We ran DFT (r2SCAN) on YIr2Al5 in #71 and found that its mean atomic volume is 17.7 Å^3/atom. We ran r2SCAN+rVV10 shifted to the HSE06 gap on KPaSe2S in #123 and found that its long-wavelength refractive index is 2.76, its high-frequency dielectric constant ε_∞ is 7.64, its index of refraction n for 589 nm light is 2.92, its double refraction at long wavelengths is 0.131, its birefringence Δn at 589 nm is 0.033 and its direct-transition absorption onset at α = 1 × 10⁴ cm⁻¹ is 1.66 eV. We ran r2SCAN+U+rVV10 on KCoRhCl6 in #5 and found that its net magnetic moment μ is 0.33 μ_B/atom. We ran DFT (r2SCAN) on GdScGe in #139 and found that its B_0 is 75 GPa. When Ir6GaAl5 in #65 is calculated with DFT (r2SCAN), the optical reflectivity R at 450 nm is 41 %, the optical reflectivity R at 550 nm is 43 %, the optical reflectivity R at 633 nm is 47 % and the optical reflectivity R at 650 nm is 48 %. When ZnCoFe4O8 in #160 is calculated with r2SCAN+U, the effective DOS N_v (T = 300 K) is 1.1e+20 per cm³, the energy offset ΔE to the next same-spin valence band is 0.46 eV and the magnitude of the VBM offset between spin channels is 0.54 eV. We ran DFT (r2SCAN) on GdAl22O34 in P-1 and found that its elastic constant C24 is 19.5 GPa, its elastic constant C25 is -3.5 GPa, its elastic constant C26 is -4.6 GPa, its elastic constant C34 is 3.3 GPa, its elastic constant C35 is 9.6 GPa and its elastic constant C36 is -9.3 GPa. When Sr2Ru2Si2C in #12 is calculated with DFT (r2SCAN), the rigidity modulus is 46.0 GPa, the E is 113 GPa, the lateral contraction ratio ν is 0.23, the density is 5.31 g/cm^3, the bulk modulus B is 65.1 GPa and the A_U is 1.2.